First-principles data

| Compound | Symmetry | Case | Method | Remark | Result |
|---|---|---|---|---|---|
| clean TiN(100) | - | MoO2Cl2 adsorbed on a full inhibitor layer of hexamethyldisilazane (bound by SiMe3(NHSiMe3) → Si2C6H18N* + ½ H2; 1.7 per nm²), A = 1.78 nm², P = 10 Pa | transition-state theory on rev-vdW-DF2//r2SCAN+rVV10 | not checked against measurements; its electronic state is in doubt; with estimated vibrations | log10 θeq of the intact molecule at 400 °C, neglecting reactions 0.0 |
| amorphous SiO₂ surface with an OH density of 4.1 nm⁻² | - | full inhibitor layer of HCOOH (bound by HCOOH + OH* → CHO2* + H2O), surface cell area 1.45 nm², 4.1 molecules nm⁻² | r2SCAN+rVV10 | one patch of a glass that a learned potential made; the full layer is unfavourable at 200 °C and 100 Pa; the slab has a lower form | average length of the O–Si bonds anchoring the molecules to the surface 1.65 angstrom; average Bader charge on each molecule's largest adsorbed fragment -0.84 e; change in the cell's dipole moment from the uninhibited surface (positive if its positive end points outward) -0.38 e Å |
| β-silicon nitride | P6₃/m | pair made of a missing nitrogen atom and an interstitial hydrogen atom, defect charge +1, S = 1/2, N position (3 × Si, d_avg = 1.73 Å), ~Cs point symmetry | PBEsol on HSE06 geometries | this charge is never the stable one | total spin-up minus spin-down population of the H atoms 0.20 electrons; total spin-up minus spin-down population of the N atoms 0.31 electrons; total spin-up minus spin-down population of the Si atoms 0.48 electrons |
| fourth transition state in the aqueous cleavage of the Si-N bond of Si(NH2)3-NHCH3 (a cluster model of SiCN) by H3PO4 | - | 3 further explicit waters, etchant at 1 mol/L, associative path; at this point: Si-N breaks | ωB97M-V/SMD//B3LYP-D4 | - | Wiberg bond index of the Si–N bond to the leaving group 0.08; central Si atomic charge (IAO) 1.76 e; charge of the departing N atom in the intrinsic atomic orbital basis -0.68 e |